Within DD-PBE0 on HSE06 geometries, the Au–N complex (Au_Si–N_Si) in Si (charge 0, spin 1, about C3v symmetry, nucleus: Si with 3 Si at 2.34 Å and 1 Au at 2.41 Å, 2.41 Å from the atom with the most spin, mean of 3 alike) (remark: the ground state is unsure; the isotropic part lacks core polarization) is found to have a Fermi-contact hyperfine coupling a for silicon-29 of -42.9 MHz and a ²⁹Si anisotropic hyperfine parameter b (with A∥ = a + 2b) of -14.0 MHz. Within PBE0-D3(BJ) on r2SCAN+rVV10 geometries, one Ne atom in FSG (SiOF) with 7 at.% F (modeled as Si36F8O68) (deepest energy well in a single cell, centered 2.93 Å from the closest atom of the undisturbed matrix, with a closest contact of 2.94 Å between Ne and O) (remark: not checked against measurements; the glass is a bond-switching model) is found to have an E_sol (vs. free gas, < 0 if bound) of -0.07 eV. Within ωB97X-D3(BJ), the gas-phase reaction Al(CH3CH(CH3)O)(CH3)2 + cyclo[NHSiH2NHSiH2] → Al(cyclo[NSiH2NHSiH2])(CH3CH(CH3)O)(CH3) + CH4 (second reactant: a molecular model of a silazane ring of two Si; surface modeled: silicon nitride) is found to have a reacting Al-C bond length in reactant 1 of 1.95 Å, a Mayer bond order (MBO) of the reactive Al–C bond in the first reactant of 1.08 and a q_Hirshfeld(Al) in the first reactant of 0.61 e. Within ωB97M-V/C-PCM//B3LYP-D4, the oxidation of the Si–Ge bond in the SiGe cluster model Si(GeH3)2(OH)-GeH3 by H2O2 in aqueous solution (stepwise oxidation mechanism, 3 additional explicit waters, etchant concentration 1 mol/L) (remark: this method missed its lab check; the change with temperature is unreliable; ωB97M-V's barriers for Ge and SiGe are far above those from measured etch rates) is found to have a base-10 logarithm of the per-bond Eyring rate in s⁻¹ at 80 °C and an etchant concentration of 1 mol L⁻¹ of -2.0.